First-principles data

With DFT-LDA, we obtain for NaLi5CdCl8 (space group Immm) (remark: doubtful: it includes the strain energy of another functional's geometry) a mixing enthalpy with respect to Fm-3m Na6CdCl8 and Fm-3m Li6CdCl8 of 8.454 meV per atom.